BEEF-vdW predicts that a neutral native In interstitial in Ca2RhIn3 (P6_3/mmc, #194) (36-atom supercell, elemental reference states) (remark: doubtful: it includes the strain energy of another functional's geometry) has a defect formation energy of 2.19 eV.

r2SCAN gives a neutral Mo-on-Rh antisite in Zr2MoRh (Fm-3m, #225) (32-atom supercell, elemental reference states) a defect formation energy of 2.33 eV.

r2SCAN gives a neutral Pd-on-Pt antisite (site 2 of 5) in MnPt14Pd (P4/mmm) (32-atom cell, from the pure elements) a defect formation energy of -0.28 eV.

r2SCAN predicts that a neutral Pd vacancy in YPd4Ga8 (C2/m) (26-atom cell, from the pure elements) has a defect formation energy of 1.29 eV.